[r2SCAN+U] monoclinic Ni2SiO5 (space group P2_1/c, #14): magnetic moment = 0.2 μB/atom
[r²SCAN] triclinic Cu3ZrO4 (space group P-1, #2) (remark: the magnetic order is undecided): magnetic moment = 0.1 μB/atom
[r²SCAN] cubic CuSc2S4 (space group Fd-3m, #227): magnetic moment = 0.0 μB/atom
[r²SCAN] monoclinic Cu2Be2O5 (space group C2, #5) (remark: the magnetic order is undecided): magnetic moment = 0.2 μB/atom
[r2SCAN+U] rhombohedral ScCr2W2O3F9 (space group R32, #155): magnetic moment = 0.0 μB/atom
[r2SCAN+rVV10] tetragonal GaHfSbO6 (space group P4_2nm, #102): magnetic moment = 0.0 μB/atom
[HSE06] monoclinic NaTcO(AsO4) (space group C2/c, #15): magnetic moment = 0.0 μB/atom
[r2SCAN+rVV10] monoclinic Zr2TiO6 (space group P2/c, #13): magnetic moment = 0.0 μB/atom
[r2SCAN+U] hexagonal Cu5FeSc6O13 (space group P-6m2, #187): magnetic moment = 0.0 μB/atom
[r2SCAN+U+rVV10] monoclinic NiH6C4O6 (space group P2_1/c, #14): magnetic moment = 0.0 μB/atom
[LAK] orthorhombic Rb3Na2SiP3 (space group Pnma, #62): magnetic moment = 0.0 μB/atom
[r2SCAN+rVV10] hexagonal B2O3 (space group P6_3, #173): magnetic moment = 0.0 μB/atom